Formula & Space group & System & Functional & Remark & Result \\
\hline
antifluorite dirubidium telluride & - & substitutional selenium on the tellurium site (SeTe), 1 in 8 & PBEsol & - & substitution energy -0.15 eV \\
rhombohedral Ga3Al4P7 & No. 160 & neutral interstitial copper atom (Cu_{i}), 42-atom cell, from the pure elements & r2SCAN & doubtful: it includes the strain energy of another functional's geometry & defect formation enthalpy ΔH_f 2.22 eV \\
BN & - & (110) film, about 9 Å thick, with Al for the outermost B & HSE06@PBE & - & computed band-gap energy 1.39 eV \\
monoclinic TaSnSe4 & No. 10 & - & PBE & - & electronic DOS in a window of about ±0.2 eV centered on the Fermi energy 0.423 states/eV per atom \\